First-principles data

formula  system  functional  remark  mean change on doping in the bond vectors of cation layer 1 (counted from the polarization's positive face) [Å]  mean change on doping in the bond vectors of cation layer 2 (counted from the polarization's positive face) [Å]  mean change on doping in the bond vectors of cation layer 3 (counted from the polarization's positive face) [Å]  mean change on doping in the bond vectors of cation layer 4 (counted from the polarization's positive face) [Å]  mean change on doping in the bond vectors of cation layer 5 (counted from the polarization's positive face) [Å]  mean change on doping in the bond vectors of cation layer 6 (counted from the polarization's positive face) [Å]
a free-standing (001) film of 6 cation layers cut from polar orthorhombic (Pca21) ZrO2  polar axis c, 1×2 cell, with 2 × (OH⁻ added on the positive face and H⁺ added on the negative face), doped with 1 Y for Zr and 1 interstitial H per 53 Å² cell, dopants in the outermost cation layer at the polarization's positive face  r²SCAN+rVV10  not checked against measurements; includes a lasting rearrangement of the host  0.21  0.10  0.04  0.01  0.01  0.00